DFT results

Task: estimate the DFT-LDA result for a neutral vacancy on the zirconium sublattice in Zr2VCo3 [R-3m, rhombohedral] (24-atom supercell).
Answer: average DOS within approximately ±0.4 eV of the Fermi level 0.969 states/eV per atom

Q: What does optB88-vdW give for Sb substituting for As in BaScAs [P4/nmm] (1 in 8)?
A: The average DOS within approximately ±0.4 eV of the Fermi level is 1.040 states/eV per atom.

Q: What does GGA-PBEsol give for stannite Ag2CdGeSe4 [I-42m, tetragonal]?
A: The stiffness matrix element C44 is 20.71 GPa, the Poisson's ratio (Hill) is 0.379, the polycrystalline P-wave velocity is 3.630 km/s, the transverse wave speed c_T in a polycrystalline solid is 1.603 km/s and the Debye temperature from elastic constants is 182.6 K.

Task: estimate the r2SCAN+rVV10 result for RbNa4I5 [C2/m].
Answer: enthalpy of formation -1.70 eV per atom